Computed values

formula & system & theory & remark & ¹⁷O QCC (C_Q) [MHz] & EFG asymmetry parameter η \\
\hline
amorphous InGaZnO4 of low density (4.75 g/cm³) & O atom (bonded to 2 In and 2 Zn; 3.76 Å from the defect) at interstitial H (charge -1; as H on metal; nearest metals In at 1.9 Å, Zn at 1.9 Å, In at 2.3 Å, Ga at 3.1 Å and In at 3.3 Å) & r2SCAN & such values missed their lab check; a learned potential made the glass; usually not the lowest form at this charge; includes a lasting rearrangement of the glass; the sign means little, as η is near 1 & -3.04 & 0.93 \\